Simulation summary

Task: estimate the r2SCAN+rVV10 result for amorphous As44Ge22Se34 (remark: a learned potential made the glass; its conductivities tend to be high).
Answer: Cahill-Pohl minimum thermal conductivity at 300 K 0.33 W/m·K, Cahill–Pohl κ_min in the high-temperature limit 0.34 W/m·K, longitudinal wave velocity 2.62 km s⁻¹ and transverse sound velocity 1.47 km s⁻¹

Q: What does r2SCAN+rVV10 give for amorphous Al28.3Mg14.6O57.1 (remark: a learned potential made the glass)?
A: The density (d) is 2.989 g/cm3, the E-modulus is 133.392 GPa, the mean number of nearest neighbours around a cation is 4.518, the bond length averaged over all bonds is 1.875 angstrom and the formation energy per atom is -3.130 eV/atom.

Q: What does r2SCAN+rVV10 give for amorphous Hf60Al40 oxynitride with 41% N (remark: a learned potential made the glass)?
A: The harmonic specific heat at 500 K is 0.385 J g⁻¹ K⁻¹ and the harmonic specific heat at 600 K is 0.401 J g⁻¹ K⁻¹.

Q: What does r2SCAN+rVV10 give for amorphous Ge26S58Te16 (remark: a learned potential made the glass; its conductivities tend to be high)?
A: The Cahill-Pohl minimum thermal conductivity at 300 K is 0.30 W/m·K, the Cahill–Pohl κ_min in the high-temperature limit is 0.31 W/m·K, the longitudinal wave velocity is 2.49 km s⁻¹ and the transverse sound velocity is 1.37 km s⁻¹.

Q: What does r2SCAN+rVV10 give for amorphous Zr17.2Ta8.6Ti6.1O68.1 (remark: a learned potential made the glass)?
A: The Cahill-Pohl minimum thermal conductivity at 300 K is 0.97 W/m·K, the Cahill–Pohl κ_min in the high-temperature limit is 1.1 W/m·K, the longitudinal wave velocity is 5.22 km s⁻¹ and the transverse sound velocity is 2.70 km s⁻¹.

Task: estimate the r2SCAN with HSE06's shift result for amorphous Zr21Hf12.3O66.7 (remark: a learned potential made the glass).
Answer: computed Tauc optical gap 5.080 eV and index of refraction at 633 nm 2.169

Q: What does r2SCAN+rVV10 give for amorphous Hf18.6Y14.5Si4.1O54.7N8.2 (remark: a learned potential made the glass; this method failed its lab check; its conductivities tend to be low)?
A: The thermal conductivity at 300 K from Allen-Feldman theory is 0.784 W/m·K and the thermal diffusivity (300 K) is 0.329 mm²/s.

Task: estimate the r2SCAN+rVV10 result for amorphous Zr16.7La9.1Si4.9Ti4.2O65.2 (remark: a learned potential made the glass; this method failed its lab check; its conductivities tend to be low).
Answer: thermal conductivity at 300 K from Allen-Feldman theory 0.831 W/m·K and thermal diffusivity (300 K) 0.358 mm²/s